DFT results

- V2Cr2W2Si5 (Ibam): PBE a-axis length 7.634 Å, b lattice parameter 15.95 Å, lattice constant c 4.790 Å
- AlB3N4 (Imm2), at 6 GPa: PBE+D4 (remark: doubtful) hole eff. mass (directional harmonic avg.) 1.140 m₀